Hf2Zr2MoC5 (#160) by r2SCAN+SOC => electronic density of states near the Fermi level (within about 0.4 eV) 0.216 states/eV per atom